Within GGA-PBEsol, tetragonal AgTmSe₂ in P4̄2₁m, tetragonal is found to have a volume of 23.3 Å³ per atom.
Within HSE06+D3, hexagonal Te₂Se in P6₃mc, hexagonal (uniaxial ε_[0001] = +3%, ε_⊥ = 0) is found to have a calculated band gap of 0.93 eV.
tetragonal Al₂CuCoRh₂Ti₂ in P4̄m2, tetragonal was studied in GGA-PBEsol, where its volume equals 13.3 Å³ per atom.
orthorhombic InAu₃Sb₂ in Cmcm, orthorhombic was studied in LDA, where its density of states within about 0.4 eV of the Fermi level equals 0.373 states/eV per atom.
Within rVV10, monoclinic C₇H₈N₄S in P2₁, monoclinic is found to have a calculated smallest direct gap of 2.572 eV.
Within HSE, BaCa2NP in P4/mmm (at 1.5 GPa) is found to have a calculated band gap of 0.48 eV.
Zr3Ga3Al2 in Pmmm was studied in GGA-PBEsol (remark: without LO-TO splitting), where its highest zone-center phonon frequency equals 312 cm⁻¹.
Within GGA-PBEsol, hexagonal PbZr₂P in P6₃/mmc, hexagonal ((101̄0) biaxial strain, ε = -0.5%) is found to have a volume of 21.2 Å³ per atom.
monoclinic HfLi₂K₂Se₄ in C2/m, monoclinic was studied in SCAN, where its volume equals 24.0 Å³ per atom.
Within PET-OMat-S (machine-learned potential), monoclinic WTiO₅ in Cm, monoclinic is found to have a bulk modulus of 157 GPa.
Within r2SCAN+SOC, rhombohedral Ba₃Cr₂O₈ (barium chromate(V)) in R3̄m, rhombohedral ((101̄0) biaxial strain, ε = +0.75%) (remark: doubtful: the cell's symmetry or starting geometry may have kept it from a lower structure) is found to have a density of states within about 0.4 eV of the Fermi level of 0.398 states/eV per atom and a largest spin moment on one atom of 0.973 μB.
tetragonal Al₂Ni₅Fe in I4/mmm, tetragonal was studied in GGA-PBEsol, where its formation energy equals -0.37 eV per atom.
Within PBEsol+DMFT, cubic CsMnBr₃ (cesium manganese tribromide) in Pm3̄m, cubic is found to have a largest lasting moment of a d shell in the paramagnet of 4.866 μB and a largest instantaneous moment of a d shell of 4.879 μB.
Within rVV10, triclinic C₈H₁₀N₂O₆ in P1, triclinic (uniaxial ε_[100] = +2.4%, ε_⊥ = 0) is found to have an energy relative to the unstrained cell of 0.678 meV/atom and a uniaxial stress, positive in tension of 1.007 GPa.
orthorhombic Al₂In₂PAs₃ in Cmmm, orthorhombic (under an applied pressure of 2 GPa) was studied in r²SCAN, where its lattice constant a equals 7.706 Å, its lattice constant b equals 10.77 Å, its lattice constant c equals 3.818 Å, its density equals 5.652 g/cm³, its mean distance to the nearest neighbour equals 2.676 Å and its shortest distance from In to its first shell of neighbours equals 2.655 Å.
tetragonal Pb₄CdSe₅ in I4/mmm, tetragonal was studied in GGA-PBEsol, where its elastic constant C33 equals 130.2 GPa, its elastic constant C44 equals 14.47 GPa, its Poisson's ratio (Hill average) equals 0.281, its longitudinal speed of sound in a polycrystal equals 3.304 km/s, its transverse speed of sound in a polycrystal equals 1.823 km/s and its elastic Debye temperature equals 200.8 K.